First-principles data

## surface reaction cyclo[CCH(O)CH2CH2CCHCH2CH2](ads) → cyclo[CCH(O)CH2CH2CCHCH2CH](ads) + H(ads) on Ir(111)
r2SCAN+rVV10//rev-vdW-DF2 results
remark: not checked against measurements
reaction energy (each species adsorbed separately): -0.65 eV

## the reaction cyclo[C(CHCH3)CHCH(O)CHCHCH]* + O* → cyclo[C(CHCH2)CHCH(O)CHCHCH]* + OH* on Mo(111)
r2SCAN+rVV10//rev-vdW-DF2 results
remark: not checked against measurements
reaction energy (each species adsorbed separately): 0.18 eV